revPBE predicts that ZrC [P63/mmc] (started as P63/mmc) has a DOS within ~0.2 eV of EF of 0.169 states/eV per atom and a mean carrier speed at the Fermi energy of 6.059 10⁵ m/s.

PBE gives W2MoO9 [P-3m1] a ΔHf of -2.03 eV/atom.

PBE+D3(BJ) gives ordered GaP0.5As0.5 [Pmn2_1] (biaxially strained by -1% in the (001) plane) an average volume per atom of 21.6 A^3/atom.

r²SCAN predicts that TaNb2VO10 [Pm] has a hole effective mass (harmonic mean over directions) of 2.180 m0.

PET-MAD-S 1.6 (machine-learned potential) predicts that orthorhombic RuB2 ([100] axis strained uniaxially by -0.8%) (remark: without LO-TO splitting) has an ω_max(Γ) of 810 1/cm.

PBE gives ZrTi2VSi4 [Pmm2] an average volume per atom of 15.5 A^3/atom.

PBE predicts that ordered Ge0.5Si0.5O2 [I-4] has a ΔHf of -2.09 eV/atom.

PBEsol predicts that K2S3 [Pnma] has a ΔHf of -0.82 eV/atom. Measurements on K2S3 (orthorhombic, Cmc21) find a formation enthalpy of -474 kJ/mol.

PBEsol gives PbGe15 [P3m1] a mass density of 5.625 g/cm³, an average nearest-neighbour interatomic distance of 2.475 angstrom, a unit-cell parameter a of 4.058 angstrom, a unit-cell parameter c of 26.84 angstrom and an average distance from the Pb site to its 4 nearest neighbors of 2.655 angstrom.

r²SCAN predicts that Rb3As5O9 [P31m] has an elastic modulus C13 of 7.90 GPa, an elastic modulus C33 of 26.51 GPa, an elastic modulus C44 of 4.00 GPa and a polycrystalline Poisson's ratio ν (Hill average) of 0.305.

GLLB-SC predicts that PbSn3O4 [Cm] (at 1 GPa) has a computed minimum vertical band gap of 2.538 eV.

PET-OMAD-S (machine-learned potential) gives Ta3Nb3Ga2 [Pmm2] (-3% uniaxial strain along [100]) an average volume per atom of 16.6 A^3/atom.

PBE predicts that ordered Mg0.75Hg0.25Se [Pm] (remark: doubtful: it includes the strain energy of another functional's geometry) has a ΔHf of -0.99 eV/atom.

PET-MAD-S 1.6 (machine-learned potential) predicts that LiGaF4 [P-43m] has a ΔHf of -2.91 eV/atom.

PET-MAD-S 1.6+D3(BJ) (machine-learned potential) gives CsRbMg2I6 [P-6m2] a G_Hill of 8.32 GPa, a VRH-averaged elastic modulus E of 21.43 GPa, an elastic modulus C11 of 34.18 GPa, an elastic modulus C12 of 11.28 GPa, an elastic modulus C13 of 5.69 GPa and an elastic modulus C33 of 37.58 GPa.

PBE gives Zr3NbTi4Si8 [Pmm2] (-1.6% biaxial strain in the (001) plane) a longest Zr–X distance (X = first-shell neighbor) of 3.164 angstrom and a strain perpendicular to the (001) plane of 2.579 %.